Computed values

trigonal SnSi5C3Ge3 (P3m1, #156) by GFN1-xTB (tight binding) → mean atomic volume 17.1 A^3/atom
LiNaTa2O6 (P4/mmm) by SevenNet-l3i5+D3(BJ) (machine-learned potential) → second-order elastic constant C44 63.94 GPa, Poisson's ratio ν_H in the Hill approximation 0.283, isotropic aggregate V_P 7.172 km s⁻¹, speed of sound (shear waves, polycrystal) 3.945 km s⁻¹, elastic Debye temperature θ_D 566.0 K
Zr2TaNbN4 (P-6m2), +1.5% biaxial strain in the (11-20) plane by PET-OMat-S (machine-learned potential) → ΔE vs. the undeformed cell 8.396 meV atom⁻¹, mean in-plane stress (negative in compression) 7.655 GPa
Ge3Si (P3m1) by HSEsol → calculated energy band gap 0.55 eV
SiGeO4 (I41md), -2% uniaxial strain along [001] by rigid-ion Morse (force field) → mean atomic volume 8.8 A^3/atom
hexagonal Mo3NaSe3 (P63/m, #176) by GFN1-xTB (tight binding) → mean atomic volume 18.9 A^3/atom
ZrGe (Fm-3m) by PET-OMat-S (machine-learned potential) → bulk elastic modulus 106 GPa
orthorhombic Pd2Ag3LiH4 (Amm2, #38), uniaxially strained by +2% along [100] by DFT-PBEsol → average DOS within approximately ±0.2 eV of the Fermi level 0.142 states/eV per atom